DFT results

Within PBEsol, the (010) surface of CrNiP (Pnma) (5.2 Å film) (remark: not the ground state) is found to have a magnetization M of 0.82 μB/atom.

Within PBEsol, MnFe3Co(010) surface (Imm2, No. 44) (7.0 Å film) (remark: doubtful) is found to have a magnetization M of 1.36 μB/atom.